First-principles data

formula, case, functional, remark, isotropic ²⁷Al HFCC [MHz], ²⁷Al anisotropic hyperfine constant b (A∥ = a + 2b) [MHz]
α-aluminium oxide, "Au-for-Al substitution (AuAl), charge 0, spin 1, about C3 symmetry, nucleus: Al with 6 O at 1.82 to 1.99 Å, 3.25 Å from the atom with the most spin, mean of 3 alike", HSE06, the isotropic part lacks core polarization, -2.37, 0.38
wurtzite aluminium nitride, "Fe-for-Al substitution (FeAl), charge +1, spin 2, about C3v symmetry, nucleus: Al with 4 N at 1.87 to 1.90 Å, 3.14 Å from the atom with the most spin, mean of 6 alike", PBEsol on HSE06 geometries, the isotropic part lacks core polarization, 5.30, 0.93